* 3R-copper aluminum oxide, +2% uniaxial strain along [1-100]: HSE06 hybrid DFT theoretical Eg^dir 4.001 eV, energy relative to the unstrained structure 2.816 meV per atom, σ_uniaxial (tensile > 0) 5.473 GPa